formula; system; method; remark; result
Mg in place of Ti paired with a vacancy of O at the 180° domain wall on (100) in tetragonal BaTiO3; with a and b clamped to SrTiO3, charge 0, defect at (0.5, 0.5, 0.5) and (0.5, 0.5, 0) of the non-polar parent's cell, one defect per 65 Å² of wall; HSE06 on r2SCAN+rVV10 geometries; "not checked against measurements; the defect partly reverses its neighbours"; "defect–domain-wall binding energy (positive = attractive) 0.026 eV; abs(E_domain 1 − E_domain 2) of the defect 0.039 eV"
gas-phase reaction Sn(NH2)(NMe2)3 → Sn(NH2)(NMe2)2 + NMe2; -; a collision-limit estimate on PBE0-D3(BJ); not checked against measurements; "log10 of the upper limit to the high-pressure-limit rate constant (s⁻¹) at 200 °C -3.4; log10 of the upper limit to the high-pressure-limit rate constant (s⁻¹) at 300 °C 0.7; log10 of the upper limit to the high-pressure-limit rate constant (s⁻¹) at 400 °C 3.6"
N_O in low-density a-InGaZnO4 (4.75 g/cm³); charge -1, as a nitride ion, with N bonded to Ga at 1.86 Å, In at 2.11 Å, In at 2.19 Å, Ga at 2.22 Å; r²SCAN; a learned potential made the glass; "highest harmonic wavenumber of the defect with the host atoms frozen 729 cm^-1; Bader charge on that N atom -1.54 e"
amorphous phase of In-Ga-Zn-O with 1:4:1 cation stoichiometry; "Ga atom (bonded to 4 O; 3.38 Å from the defect) at interstitial H (charge -1; as H on metal; nearest metals Ga at 1.6 Å, Zn at 2.5 Å, Ga at 2.7 Å, In at 2.9 Å and In at 3.3 Å)"; r²SCAN; "not checked against measurements; a learned potential made the glass; usually not the lowest form at this charge; without the cell's charged background, about 0.2 eV higher per unit of positive charge; with the core hole its sign may differ"; "initial-state Ga 1s core-level shift (CLS) from the mean Ga binding energy in the defect-free film 0.10 eV; Ga 1s BE shift (initial state only, same atom, defective minus pristine) 0.10 eV"
hexagonal GaN; W-on-Ga substitution (W_Ga), defect charge of +3; PBEsol; from a small supercell, whose images affect the defect strongly; "on-site spring constant k_min of tungsten in the most compliant direction 43.7 eV/Å²; intermediate principal value of the onsite force-constant tensor Φ_ii of the tungsten atom 47.5 eV/Å²; on-site force constant of W along the stiffest direction 47.5 eV/Å²"
SiH2I2 adsorbed on Si(100)-(2×1), with one OH and one H on each dimer, and every OH on the same side of the row; coverage 0.85 per nm², intact; r2SCAN+rVV10; -; "shortest O-H···I hydrogen bond length, from surface H to acceptor I 2.67 Å; largest change in I-Si bond length on adsorption 0.024 Å; largest change in Si-H bond length on adsorption -0.005 Å"
gaseous Co(PH3); name: (phosphine)cobalt; ωB97M-V//ωB97X-D3(BJ); "not checked against measurements; a ground state's spin is unsure"; adiabatic IE 5.63 eV
amorphous SiO2 surface bearing 4.1 OH groups per nm²; "reaction O-[C4H12NSi]* + RuCp2 → O-Ru(C5H5)* + [C4H12NSi]C5H5 (RuCp2 = bis(cyclopentadienyl)ruthenium) at a full inhibitor layer of bis(dimethylamino)dimethylsilane (bound by SiMe2(NMe2)2 + H* → SiC4H12N* + C2H7N; 2.1 per nm²), cell footprint 1.45 nm²"; r2SCAN+rVV10; "not checked against measurements; one patch of a glass that a learned potential made; the slab has a lower form"; "reaction energy from the separated reactants to the adsorbed products 3.07 eV; reaction energy from the separated reactants to the separated products 3.61 eV"
hydroxylated α-Al2O3(0001), with 15.3 bridging OH per nm²; "O atom (in AlClHO; bonded to H and Al; accepting an H bond from O) of the adsorbed product of the step O-AlCl2* + H2O → O-AlCl(OH)* + HCl (earlier: AlCl3 monomer binds at O-H and loses Cl as HCl), coverage 0.73 per nm²"; HSE06 ΔSCF on r2SCAN+rVV10 geometries; "its lab check passed, but had no case like this; the product may have lower forms"; "O 1s core-level binding energy (CLBE, from the surface's pre-adsorption vacuum level, aligned to one measured peak) 535.17 eV; O 1s BE shift from the substrate signal 1.01 eV"
O vacancy–Cl complex near the amorphous Al2O3/bixbyite In2O3(001) interface; 5.2 angstroms inside the Al2O3 (amorphous) from interface 1; r²SCAN; "one site in one model; a nearby site is lower; a lower state of another sort isn't counted; a lower structure may be missing; not checked against measurements"; "defect passivation energy for atom exchange with Cl2 molecules at a mid-gap Fermi level in bixbyite-type In2O3 (negative when exothermic) -1.67 eV; passivation reaction energy (negative if exothermic) from HCl, releasing 1/2 H2 (Fermi level at mid-gap of bixbyite In2O3) -0.70 eV"
the reaction CoCl2* → CoCl* + Cl* on Si-terminated CoSi2(111); -; harmonic transition-state theory on RPBE//rev-vdW-DF2; -; "decadic logarithm of the forward rate coefficient in s⁻¹ at 200 °C 9.4; decadic logarithm of the forward rate coefficient in s⁻¹ at 300 °C 10.0; decadic logarithm of the forward rate coefficient in s⁻¹ at 400 °C 10.4; log10 k_b (s⁻¹ per site, unit coverages) at 300 °C 9.6; log10 of the probability of reaction per surface impingement from the gas at 300 °C 0.0"
perovskite LaScO3; (111) film at -2% biaxial strain, space group P21/c; r2SCAN+rVV10; not checked against measurements; "relative contribution of O orbitals to the VB edge 0.95; fractional contribution of scandium to the conduction band edge 0.58; fractional contribution of lanthanum to the conduction band edge 0.37; fractional contribution of oxygen to the conduction band edge 0.05"
bare monoclinic WO3(001) substrate; ordered monolayer of the sulfonic acid C8H18O3S (R-SO3H → RSO3* + H*, R = octyl, H* on a surface anion), grafting density 1.84 molecules/nm², 1 per simulation cell; rev-vdW-DF2; "this kind of calculation missed its lab check; protons moved, so the layer isn't quite the equation's product"; coating thickness t (highest atom of the surface before coating to highest atom of the monolayer, H ignored) 5.1 Å
the reaction C2* → 2 C* on Si-terminated MnP-type RhSi(011) (axes b < a < c); -; r2SCAN+rVV10//rev-vdW-DF2; "the same calculation in rev-vdW-DF2 missed its lab check; the surface itself rearranges"; activation energy from the adsorbed reactant 3.04 eV
Ga–P oxidation reaction between HO2⁻ and the Ga(OH)2(H2O)–PH2 molecular cluster model of GaP in aqueous solution; 3 extra explicit H2O, [etchant] = 1 M, multistep oxidation pathway; LC-ωPBE-D3(BJ)/SMD//B3LYP-D4; "this method missed its lab check; B3LYP-D4 and ωB97M-V disagree, so the saddle may be misplaced; the metal has fewer neighbors than in many solids, so may react far more easily than its film; the metal may hold too few waters; ωB97M-V's barriers on metals are below measured ones"; "ΔG‡ at 25 °C (maximum rise in G from the reactants or any prior minimum) 124.2 kJ/mol; log10 of the per-bond transition state theory rate in s⁻¹ at 25 °C in 1 M etchant -9.0"
interstitial H near the interface of amorphous ZrO2 on amorphous Al2O3; 2.7 Å into the amorphous Al2O3 from interface 1, bonded to 1 O at charge +1, bonded to 1 Al at charge -1; HISS; "one site in one model; the same calculation in HSE06 missed its lab check"; defect level (+1/-1) above E_V of a-ZrO2 4.74 eV
solution-phase equilibrium CHO2⁻ + [Cu(H2O)6]²⁺ ⇌ [Cu(CHO2)(H2O)5]⁺ + H2O (solvent: water); ligand, in any protonation state: formate; ωB97M-V/C-PCM//B3LYP-D4 with no outer waters; the same calculation in ωB97M-V/SMD missed its lab check; lg K for complex formation at 25 °C 13.6
Ni in place of one W atom 3.1 Å below the Si-terminated tetragonal WSi2(112) surface; -; rev-vdW-DF2; -; "z(Ni) − z(top atoms of clean surface) -3.41 Å; off-site relaxation distance of nickel 0.27 Å; r(Ni–nearest Si) 2.38 Å; Bader charge of the nickel atom -0.30 e; maximum atomic displacement d_max in the host 0.40 Å"
dissociative attachment (e + VF → V⁻ + F, gas phase); -; B2GP-PLYP-D3(BJ)//ωB97X-D3(BJ); not checked against measurements; thermodynamic threshold energy at 0 K 5.14 eV
hydrogen transfer from adsorbed SiH2 to the Si-terminated HfSi(210) surface (b < c < a setting) to form adsorbed SiH; -; optB88-vdW//rev-vdW-DF2; not checked against measurements; ΔE of reaction with adsorbates at infinite separation 0.31 eV
chlorine incorporated in place of oxygen in an amorphous In-Zn-O network (In-to-Zn ratio of 1 to 5); on a fourfold-coordinated O site with Zn neighbors at 1.94, 1.94, 2.03 and 2.14 Å in the defect-free host; HSE06 (relaxed in HSE06); "a learned potential made the glass; not checked against measurements; one site in one model"; "energy of reaction of ½Cl2 with the oxygen vacancy of charge 0 to give a filled site of charge +1 (Fermi level at the bottom of the conduction band, negative if energetically favourable) -2.36 eV; energy of reaction of ½Cl2 with the oxygen vacancy of charge +2 to give a filled site of charge +1 (Fermi level at the bottom of the conduction band, negative if energetically favourable) -1.68 eV"
As incorporated on the Si sublattice where Si-terminated CoSi2(111) meets β-Si3N4(0001) in a coincidence lattice; Si-site substitutional solute 0.7 Å off the interface plane, 1 solute per 0.49 nm², 4:1 surface-cell ratio, 0° in-plane rotation, Si3N4 under -1.2% and -1.2% strain; r²SCAN; "not checked against measurements; an idealized interface, with no sites tried inside the Si3N4"; energy of the segregated solute minus that of the solute on a substitutional site in bulk CoSi2 0.38 eV
gas-phase dissociative electron attachment e⁻ + SeMe(SH) → SeMe + SH⁻; -; ωB97M-V//ωB97X-D3(BJ); not checked against measurements; thermodynamic threshold energy at 0 K 0.10 eV
wurtzite Al0.67Sc0.33N doped with 16.7% Y on the cation sites; (0001) growth plane, -2% biaxial strain, disorder represented by a single quasi-random Al24Sc16Y8N48 supercell; r2SCAN+rVV10; not checked against measurements; √(C_33^D/ρ) 7.95 km/s